formula & symmetry & system & functional & remark & m$_e$* [m_0] \\
\hline
gallium orthophosphate & I$\bar{4}$ & [110] axis strained uniaxially by +1.2% & LDA & - & 1.04 \\
beta-NaFeO2-type magnesium silicon nitride & - & using the MnSiN$_2$ cell parameters & GGA-PBEsol & - & 0.37 \\
Bi2FeAlO6 & R3 & +3% biaxial strain in the (0001) plane & r²SCAN & not the ground state; doubtful: two programs disagree under PBEsol & 2.45 \\
Ga$_2$InP$_3$ & I$\bar{4}$m2 & - & GGA-PBE & - & 0.10 \\